DFT results

Ru2Co3Ni2 in Cm, neutral Ni vacancy (next to 6 Co, 2 Ni and 4 Ru), 28-atom cell
functional: PBEsol+DMFT
largest lasting moment of a d shell in the paramagnet: 0.782 μB
largest instantaneous moment of a d shell: 1.628 μB

NiNb₂S₄Se₂ in C2/m
functional: rMS-RPBEl
density of states within about 0.4 eV of the Fermi level: 0.170 states/eV per atom

Ru₃Ir in P6̄m2
functional: HSE
density of states within about 0.2 eV of the Fermi level: 0.606 states/eV per atom
mean Fermi velocity: 7.453 10⁵ m/s

L12 TiPt₃, Cd on the Ti site, 1 in 8
functional: HSE
remark: doubtful
substitution energy: 1.62 eV

Sc4Zn in I4/mmm, Ga substituting for Zn, 1 in 5
functional: GGA-PBEsol
density of states within about 0.4 eV of the Fermi level: 1.417 states/eV per atom

Au₄GeSb₃ in Pm3̄m, Ni on the Au site (next to 6 Sb), 1 in 16
functional: r2SCAN+rVV10
density of states within about 0.4 eV of the Fermi level: 0.396 states/eV per atom

Co₂Pt, (110)-oriented film, about 7 Å thick ({100} on the underlying cubic axes), with Ni for the outermost Co
functional: BEEF-vdW
work function: 5.27 eV

HfNb₃V₂N₆ in P3m1, Zr on the Hf site, 1 in 4
functional: PET-OMAD-S (machine-learned potential)
substitution energy: -0.05 eV

IrNiSe₄ in C2/m, neutral Se vacancy defect (next to 2 Ir and 1 Ni), 36-atom cell, from the pure elements
functional: rVV10
formation energy: 1.67 eV

CdHgSSe in Pm, Bi substituting for Cd (site 1 of 2), 1 in 8
functional: HSE
remark: doubtful: it includes the strain energy of another functional's geometry
substitution energy: 2.34 eV

Sc4Se3S in Cmmm, neutral Se vacancy (site 2 of 2), 32-atom cell
functional: GGA-PBEsol
density of states within about 0.4 eV of the Fermi level: 0.558 states/eV per atom

Ni₂GaS₃ in Cc
functional: r²SCAN
formation energy: -0.56 eV/atom

3R graphite (C), Ge substitutional, 1 in 50
functional: rMS-RPBEl
remark: doubtful: it includes the strain energy of another functional's geometry
substitution energy: 5.21 eV

AgCuSb in P4/nmm, Pb on the Sb site, 1 in 8
functional: r2SCAN+SOC
remark: doubtful: it includes the strain energy of another functional's geometry
substitution energy: 0.28 eV

ZrTi2C3 in I4/mmm, (110) surface, 8.9 Å film
functional: PET-MAD-S 1.6 (machine-learned potential)
surface energy: 1.82 J/m2

NiPtPd₄Tl₂ in Cmmm
functional: MACE-MPA-0 (machine-learned potential)
volume: 16.8 Å³/atom